{"formula": "aqueous oxidation of the Si-Si bond of SiH(OH)-SiH2 in the ring SiH(OH)(SiH2)3 (a cluster model of amorphous silicon) by peracetic acid", "case": "1 M etchant, +3 explicit H2O, multi-step oxidation", "xc": "B3LYP-D4/C-PCM", "remark": "this method missed its lab check", "Gibbs free energy increase at 25 °C between the two points that define the ωB97M-V barrier [kJ mol⁻¹]": 65.9}
{"formula": "breaking of the Ga-P bond in a cluster model of GaP, GaCl2(H2O)-PH2, on reaction with HBr in the aqueous phase", "case": "route starting with metal binding of the new group, in 1 M pre-associated etchant with 3 extra explicit solvent waters", "xc": "B3LYP-D4/C-PCM", "remark": "this method missed its lab check; the metal has fewer neighbors than in many solids, so may react far more easily than its film; the metal may hold too few waters; ωB97M-V's barriers on metals are below measured ones", "Gibbs free energy increase at 25 °C between the two points that define the ωB97M-V barrier [kJ mol⁻¹]": 28.2}
{"formula": "aqueous cleavage of the Ti-N bond of Ti(OOH)(OH)2-NHTi(OH)3 (a cluster model of titanium nitride in peroxide) by HO2⁻ (keeping its O-O bond)", "case": "microsolvated by 3 extra waters, 1 mol/L etchant, metal binds the entering ligand first", "xc": "B3LYP-D4/C-PCM", "remark": "this method missed its lab check; the metal has fewer neighbors than in many solids, so may react far more easily than its film; the metal may hold too few waters; ωB97M-V's barriers on metals are below measured ones; forms with a further bridge, which can be much lower, were left out", "Gibbs free energy increase at 25 °C between the two points that define the ωB97M-V barrier [kJ mol⁻¹]": 35.7}
{"formula": "Ge(SiH3)2F-H + HF (Ge-H cleavage in water, SiGe cluster model)", "case": "1 M etchant, 3 more waters treated explicitly, associative channel", "xc": "B3LYP-D4/C-PCM", "remark": "this method missed its lab check; ωB97M-V's barriers for Ge and SiGe are far above those from measured etch rates", "Gibbs free energy increase at 25 °C between the two points that define the ωB97M-V barrier [kJ mol⁻¹]": 123.7}